First-principles data

Compound & Symmetry & System & Theory & Remark & m_h* (harmonic average over directions) [m_e] \\
\hline
MgCdTe2 & P3m1 & -1.5% biaxial strain in the (0001) plane & WC & - & 0.278 \\
CrO3 & Ama2 & +1.6% biaxial strain in the (010) plane & PBE+D3(BJ) & doubtful & 2.617 \\
ScAlO3 (scandium orthoaluminate) & P63/mmc & - & mBJ & - & 1.281 \\
GaSBr & - & free-standing 2D crystal, on the lattice of CrSBr & DFT (PBEsol) & - & 0.420 \\
Cs2NaYCl6 & Fm-3m & at 1.5 GPa & DFT-LDA & doubtful & 1.403 \\
LuBiSc2O6 & P4/mmm & - & DFT (PBE) & doubtful & 0.889 \\
SiGeN2O & P21 & +2% biaxial strain in the (100) plane & DFT (PBE) & doubtful & 5.008 \\
HfSnTe2Se2 & C2 & +0.75% uniaxial strain along [100] & DFT (PBE) & doubtful & 0.923 \\
Zr3Ge3N8 & C2 & - & DFT (PBE) & - & 0.999 \\
RuOS & Pmn21 & - & DFT (PBEsol) & doubtful & 2.353 \\
Pb2ZrTiO6 & Pmm2 & - & DFT (PBE) & doubtful & 0.525 \\
HfPtS4 & P2/m & - & PBE+D3(BJ) & - & 0.573 \\